optPBE-vdW predicts that the As_Ru defect (site 2 of 2) in 9R-BaRuO3 (1 of 6 replaced) (remark: doubtful: it includes the strain energy of another functional's geometry) has a ΔE_sub of 0.43 eV.